First-principles data

## pyrochlore La2Zr2O7
an optimally tuned hybrid (PBE-based, with a spin-orbit correction) results
calculated direct–fundamental bandgap difference (optimally tuned hybrid functional): 0.00 eV

## SrBi2Nb2O9 in Cmc21
an optimally tuned hybrid (PBE-based, with a spin-orbit correction) results
calculated direct–fundamental bandgap difference (optimally tuned hybrid functional): 0.00 eV

## tetragonal SrCuSF in P4/nmm
an optimally tuned hybrid (PBE-based, with a spin-orbit correction) results
calculated direct–fundamental bandgap difference (optimally tuned hybrid functional): 0.00 eV